Calculated properties

Calculations on Zr6NO (R-3) with DFT (PBEsol) yield a mass per unit volume of 6.827 g cm⁻³, an average nearest-neighbor distance of 2.234 Å, a cell parameter a of 5.597 Å, a c lattice constant of 15.53 Å and an average nearest-neighbor distance at the 2-coordinate Zr site of 2.245 Å.
Calculations on Na2LiNiH6 (Fm-3m) with DFT (PBEsol) yield a mass per unit volume of 2.234 g cm⁻³, an average nearest-neighbor distance of 1.794 Å, a cell parameter a of 7.046 Å and an average nearest-neighbor distance at the 6-coordinate Ni site of 1.570 Å.